First-principles data

tetragonal Ba2ZnAuScO3 (No. 129) / r²SCAN / net magnetization: 0.0 Bohr magnetons per atom
In2Zr7N8 (P-6m2) / r²SCAN / net magnetization: 0.0 Bohr magnetons per atom